DFT results

According to CAM-B3LYP, a Fe$_{S}$ center (site 1 of 3) in ZrS$_{3}$ [P2$_{1}$/m, No. 11] (4.17% Fe) (remark: doubtful: the k-mesh, or the interpolation on it, may be too coarse) has a computed largest E$_{g}$ near the Fermi energy of 4.462 eV and a computed E$_{LUMO}$ − E$_{HOMO}$ of 4.462 eV. In the lab, undoped ZrS3 (monoclinic, P21/m) shows an optical gap of 2.17 eV (single crystal, optical transmission).
At the HSE06 level, In substituting for Ga (site 2 of 2) in Ga4Al3P7 [Imm2] (1 in 8) shows a computed largest E$_{g}$ near the Fermi energy of 2.250 eV and a computed E$_{LUMO}$ − E$_{HOMO}$ of 2.250 eV.
According to HSE06, a neutral V$_{Te}$ center (site 5 of 7) in MgCd$_{3}$Hg$_{3}$Te$_{7}$ [Cm, No. 8] (42-atom cell) has a computed largest E$_{g}$ near the Fermi energy of 0.723 eV and a computed E$_{LUMO}$ − E$_{HOMO}$ of 0.723 eV.
According to HISS, Ba$_{2}$SrCl$_{6}$ [Immm, No. 71] has a computed largest E$_{g}$ near the Fermi energy of 7.401 eV and a computed E$_{LUMO}$ − E$_{HOMO}$ of 7.401 eV.